DFT results

Q: What does HSE06 on r²SCAN geometries give for an O atom (bonded to 1 In, 1 Ga and 1 Zn; 3.94 Å from the defect) at an O vacancy holding two H (charge 0; as two H on metals; the missing O was bonded to 2 In and 1 Ga; nearest metals In at 2.0 Å, Ga at 2.0 Å, In at 2.9 Å, Ga at 3.6 Å and Ga at 3.9 Å) in amorphous InGaZnO4 (remark: such values missed their lab check; a learned potential made the glass; includes a lasting rearrangement of the glass)?
A: The ¹⁷O C_Q is 4.88 MHz.